Simulation summary

[r2SCAN] TiNb5C5 in C2/m: ΔH_f = -0.72 eV atom⁻¹
[r2SCAN+rVV10] ordered MgTe0.25Se0.5S0.25 in P-4m2, neutral tellurium vacancy, in the tellurium-rich limit: energy of formation = 3.55 eV
[r2SCAN with HSE06 band edges] AgZn2AlS4 in I-42m, sulfur-site nitrogen (remark: further charges may be stable): number of unpaired electrons in the 0 charge state = 1, number of unpaired electrons in the -1 charge state = 0.00
[CCSD(T) embedded in RPA+] rock salt magnesium sulphide, magnesium diffusion via vacancies, q = -2 (remark: not checked against measurements): E_mig for a single NN jump of 3.68 Å = 1.21 eV
[r2SCAN+U] Rb2CoF4 in I4/mmm, (001) surface, ending in RbF over CoF2, from the bulk band edges: IP = 4.32 eV
[r2SCAN with HSE06 band edges] AgCuAl2O4 in P-6m2, Cu on Ag's site, in the growth that favours it most: ΔH_f (E_F = E_VBM + E_g/2) = -0.02 eV
[PBE0] wurtzite beryllia in P6_3mc, boron-fluorine pair (B_Be–F_O) (remark: B_Be–F_O(-3) can rearrange into a lower defect; B_Be–F_O(-4) can rearrange into a lower defect; B_Be–F_O(-4) may not be converged; B_Be–F_O can rearrange into a lower defect): trap level E_t − E_v (4-/3-) = 9.03 eV
[r2SCAN with HSE06 band edges] CuPt-ordered GaAs0.5P0.5, antisite arsenic on the phosphorus sublattice, at the defect's most favorable μ limit (remark: Its formation energy is below zero at every Fermi level, so either the crystal takes up this defect in bulk, or a competing phase that would limit it isn't listed): ΔH_f (E_F = E_VBM + E_g/2) = -0.17 eV
[HSE06] ordered Hf0.5Zr0.5O2 in Pc, gallium-lanthanum pair (Ga_Hf–La_Zr), chemically ordered alloy: total magnetization for charge state q = -2 = 0 μ_B
[r2SCAN] gadolinium aluminate (GdAlO3) in Imma, (110) surface plane, terminated by half a plane of GdO, with O beneath, from the bulk band edges: IP = 6.52 eV
[HSE06] Sr0.9Ca0.1WO4 in I41/a, random alloy: conduction band edge near k = (0.36, 0.54, 0) relative to the VBM = 6.28 eV
[r2SCAN] BaNd2CoS5 in I4/mcm, (001) surface, ending in half a plane of S over BaCo and, on the other side, ending in half a plane of S over Nd2S: γ_avg = 0.78 J/m2, position of filled surface states above the valence band edge = 0.28 eV, azimuthally averaged mean surface stress (tensile > 0) = 0.1 N/m
[r2SCAN+rVV10] Ba2SrGa in Cmcm: shortest Sr–Ga bond length = 3.27 Å, shortest Ba–Ga bond length = 3.45 Å
[r2SCAN] K2MoO3S in C2/m, (20-1) surface plane, K-terminated, with KOS beneath: vertical relaxation of surface potassium (negative towards the centre of the slab) = -0.32 Å
[r2SCAN+rVV10 with HSE06 band edges] Cu2ZrTe3 in C2/m, Al on Zr's site: trap level E_t − E_v (-/0) = 0.02 eV, trap depth E_c − E_t (-/0) = 0.28 eV
[r2SCAN+rVV10] Pb0.25Sn0.75O in P4/nmm, random alloy: volume = 17.9 A^3/atom
[r2SCAN] GdP5 in P2_1/m, (10-1) surface plane, terminated by 2 P, with GdP2 beneath: mean in-plane tensile surface stress = 0.4 N/m
[r2SCAN] cubic perovskite SrNbO3, (210) surface plane, SrO-terminated, with NbO2 beneath: workfunction = 2.90 eV
[r2SCAN] zinc blende cadmium telluride in F-43m, silver-gallium pair (Ag_Cd–Ga_Cd): pair binding energy (Ag_Cd⁻ + Ga_Cd⁺ -> (Ag_Cd-Ga_Cd)⁰, > 0 is attractive) = 0.32 eV
[r2SCAN] Nd4MgIr in F-43m, (111) surface plane, terminated by 3 Nd, with Mg beneath and, on the other side, terminated by 3 Nd, with Mg3Ir beneath: γ_avg = 0.95 J/m2, azimuthally averaged mean surface stress (tensile > 0) = 0.7 N/m
[r2SCAN] MgO in Fm-3m, Li on Mg's site next to a vacancy of O: trap level E_t − E_v (0/+) = 2.43 eV, trap level E_t − E_v (-/0) = 3.77 eV
[HSE06] silicon diselenide (SiSe2) in I4/mcm, selenium-site arsenic: trap level E_t − E_v (-/0) = 1.64 eV, trap depth E_c − E_t (-/0) = 0.86 eV
[r2SCAN] fluorite-type nickel disilicide, V_Si-mediated Ge_Si diffusion: migration barrier in all three dimensions = 1.42 eV, highest transition state energy for dopant hopping = 1.01 eV
[r2SCAN] SrNi2P2 in I4/mmm, (103) surface plane, Ni-terminated, with P beneath: mean in-plane tensile surface stress = 0.8 N/m
[r2SCAN with HSE06 band edges] Sr2In2O5 in C2/m, hydrogen interstitial defect: trap level E_t − E_v (0/+) = 3.01 eV, trap depth E_c − E_t (0/+) = 0.02 eV
[r2SCAN] YPdZn2 in Cmcm, (001) surface, ending in Zn over YPd: mean in-plane tensile surface stress = 1.3 N/m
[r2SCAN] La6PtSn2 in P-62m, (11-20) surface plane, La-terminated, with 2 La beneath: workfunction = 2.81 eV
[r2SCAN] Ni3Al4 in Ia-3d, neutral aluminum vacancy, 48f site at (0.01, 0, 0.25), Al-rich conditions: E_f (unrelaxed) = 2.89 eV, variation of the total magnetic moment = 0.0 μ_B
[r2SCAN+U] V4O3F9 in C2, (001) surface plane, terminated by half a plane of O, with F beneath: vertical relaxation of surface oxygen (negative towards the centre of the slab) = -0.21 Å
[r2SCAN with HSE06 band edges] SrLa2S2F4 in I4/mmm, sulfur-site chlorine, at the defect's most favorable μ limit (remark: further charges may be stable): ΔH_f (E_F = E_VBM + E_g/2) = -1.00 eV
[r2SCAN+rVV10 with HSE06 band edges] alpha-V2O5 in Pmmn, interstitial H: zero-phonon line energy E_ZPL for capture of a hole by the defect with charge 0 = 2.44 eV, structural relaxation energy after a defect of charge 0 captures a hole = 0.30 eV, mean energy of the phonons coupled to hole capture by a centre of charge 0 = 100 meV, Huang–Rhys factor (lower bound) for hole capture in the 0 charge state = 3.0, classical barrier height E_b for nonradiative h⁺ capture at q = 0 = 3.88 eV, peak photon energy emitted if hole capture by the 0 charge state is radiative = 2.15 eV
[r2SCAN] ThAu2Ge2 in I4/mmm, (101) surface plane, Au-terminated, with Ge beneath: workfunction = 4.60 eV